Crystal & Symmetry & System & Theory & Remark & Result \\
\hline
In1 P1 & F-43m, no. 216 & periodically ordered alloy containing 1 B_In per 8 In lattice sites, charge-neutral In7BP8 cell with F-43m symmetry, under [111] uniaxial tensile stress, remaining stresses zero & DFT (r2SCAN) & the structure may change to another form before the highest stress & transverse strain along [1-10] at 20.3% tensile strain -2.2 %; transverse strain along [1-10] at 21.4% tensile strain -2.2 %; transverse strain along [1-10] at 22.8% tensile strain -2.2 %; transverse strain along [1-10] at 25.3% tensile strain -2.1 % \\
Ni-terminated δ-Ni2Si(100) with H substituted for one Ni atom 3.8 Å below the surface & - & b < a < c, H at a side of the vacated site, vacancy formation included & RPBE on rescaled rev-vdW-DF2 geometries & the same calculation in rev-vdW-DF2 missed its lab check on pure metals; the clean slab may be magnetic & substitution energy of H for Ni, H from gaseous ½ H2, Ni returned to ferromagnetic solid Ni 1.87 eV \\
amorphous Ga-Zn oxide (Ga:Zn = 5:1) & - & H atom (neighbours Ga at 1.62 Å (which has 4 O); nearest O at 2.49 and 2.56 Å) at an O vacancy holding two H (charge 0; as two H on metals; the missing O was bonded to 3 Ga; nearest metals Ga at 1.7 Å, Ga at 1.9 Å, Ga at 2.0 Å, Ga at 3.2 Å and Zn at 3.2 Å) & HSE06 on r2SCAN geometries & such values missed their lab check, which had only other elements; a learned potential made the glass; includes a lasting rearrangement of the glass & NQCC C_Q for ²H 0.060 MHz; electric field gradient asymmetry parameter 0.24 \\
bare θ-TaN(0001), ending in Ta & - & surface Ta atom (bonded to H and 3 N; level with the adsorbate-free surface's top heavy atom) beside reacted MeOH (split into CH3O (on Ta) and H (on Ta)), coverage = 1.12/nm2 & r2SCAN ΔSCF on r2SCAN+rVV10 geometries & its lab check passed, but had no case like this; the surface is metastable, as it has a lower form; its calibration, in a metal, may not carry over; other products may be lower & Ta 4f7/2 core-level binding energy (CLBE, Fermi-level reference, aligned to one measured peak) 22.56 eV \\
β-Si3N4 & P63/m & Cd on Si's site, charge -1, spin 1/2, about Cs symmetry, nucleus: N with 2 Si at 1.73 Å and 1 Cd at 2.14 Å, with the most spin & r2SCAN on HSE06 geometries & in a test radical the isotropic part was over 25% off the all-electron value & ¹⁴N isotropic hyperfine coupling constant 46.1 MHz; axial part b of the ¹⁴N hyperfine interaction (A∥ = a_iso + 2b) 34.4 MHz \\
amorphous Ga-Zn-O with Ga:Zn = 1:2 & - & O atom (bonded to 2 Ga and 1 Zn; 2.95 Å from the defect) at an O vacancy holding two H (charge +2; as one H on metal and a hydroxyl; the missing O was bonded to 1 Ga and 3 Zn; nearest metals Ga at 1.7 Å, Zn at 2.1 Å, Zn at 2.3 Å, Zn at 2.9 Å and Ga at 3.4 Å) & DFT (r2SCAN) & not checked against measurements; a learned potential made the glass; without the cell's charged background, about 0.2 eV higher per unit of positive charge; with the core hole its sign may differ & initial-state contribution to the O 1s binding energy shift from the average over O atoms in the defect-free film 0.35 eV; initial-state oxygen 1s core-electron binding energy minus that of the same atom without the defect 0.30 eV \\
dissociation of adsorbed Rh(CH2CHCH2)(CO)2 to adsorbed Rh(CO)2 and CH2CHCH2 on the Rh(211) surface with CO preadsorbed at a coverage of 7.5 nm⁻² & - & lateral cell area: 1.07 nm² & rev-vdW-DF2 & the layer rearranges into a higher form than its reference, and a lower one may exist & TS Rh···C distance (bond cleavage) 2.54 Å; transition-state imaginary-mode wavenumber with immobile slab atoms, sign dropped 105 cm⁻¹; net Bader charge on the adsorbate in the activated complex 0.10 e; ZPE correction to Ea,fwd -0.02 eV \\
amorphous In-Ga-Zn oxide (In:Ga:Zn = 3:2:1) & - & Ga atom (bonded to 4 O at 1.79 to 1.86 Å), defect-free, quenched sample 4 & r2SCAN with semicore states & such values missed their lab check; a learned potential made the glass & quadrupole interaction constant C_Q of the ⁷¹Ga nucleus 11.5 MHz \\
Sn-substituted perovskite SrHfO3 (6 Sn on Hf sites per 8 formula units) & - & monodomain at 0 K and constant strain, one unstressed quasi-random configuration, SG P-1, pseudocubic lattice parameters a ≤ b ≤ c & r2SCAN+rVV10 with PBEsol's Born charges and ε∞ & not checked against measurements & dielectric constant along a between fields of ±1 MV/cm 17.9; change in a-axis polarization from 0 to 1 MV/cm 1.50 μC cm⁻²; Wst (1 MV/cm, E ∥ a) 0.74 J/cm³ \\
HfO2(-111) (monoclinic, clean surface) & - & Cl atom (in Cl2P; bonded to P, and to Hf of the surface; one of 2 alike) of reacted PCl3 (split into Cl2P (on Hf and O) and Cl (on Hf)), coverage = 0.76/nm2 & r2SCAN+rVV10 & other products may be lower & interatomic distance between bonded Cl and P atoms 2.18 Å; interatomic distance of the Cl-Hf bond (adsorbate to substrate) 2.85 Å; height above the topmost non-hydrogen atom of the adsorbate-free surface 1.6 Å \\
gaseous Sn(SiHClCH3)(CH3)3 & - & - & ωB97X-D3(BJ) & - & dipole moment 2.12 D \\
Si(100)-(2×1), with one Cl on each dimer atom, after 6.8 exchanges per nm² of Cl for F & - & one impact of a neutral 25 eV Ar atom, incident along the normal, on a line that passes 1.31 Å from Si 2.5 Å below the top and 0.63 Å from Si 3.8 Å below the top, slab at 0 K, depths below the host's highest atom, negative above it & r2SCAN molecular dynamics & one trajectory, not a mean & depth of the incident particle at 37.3 fs -0.11 Å; depth of the incident particle at 43.5 fs 0.51 Å; depth of the incident particle at 54.5 fs 1.46 Å; depth of the incident particle at 72.4 fs 2.38 Å; depth of the incident particle at 223.1 fs 3.88 Å; depth of the incident particle at 373.1 fs 2.40 Å \\